Computed values

C2 Si1 Sn1 [R3m], (11-20) surface, 6.7 Å film | DFT-PBE | VBM depth below vacuum: 4.97 eV
Al3 As2 Sb1 [P3m1], (11-20) surface, 8.3 Å film | DFT-PBEsol | VBM depth below vacuum: 5.13 eV
Al1 Ga2 P3 [Imm2], (010) surface, 11.7 Å film | DFT (LDA) | VBM depth below vacuum: 5.63 eV
aluminium chloride [C2/m], 2D form, 1 layer | PBE+D3(BJ) | VBM depth below vacuum: 7.91 eV
Bi1 Br4 O4 Sb3, 2D form | DFT (r2SCAN) (remark: doubtful) | VBM depth below vacuum: 6.86 eV
bismuth sulfide iodide [Pnma], (010) surface, 8.3 Å film | DFT-PBE | VBM depth below vacuum: 5.97 eV; vs lab value: BiSI (Pnma): ionisation energy 6.1 eV (approximate, BiOI contamination on sample surface)
indium(I) iodide, slab cut parallel to the (010) plane, about 12 Å thick | DFT (r2SCAN) | VBM depth below vacuum: 4.64 eV
silicon dioxide [Pna2₁], (100) surface, 10.2 Å film | DFT-PBE | VBM depth below vacuum: 6.86 eV; vs lab value: SiO2 (amorphous): ionisation energy 9.4 eV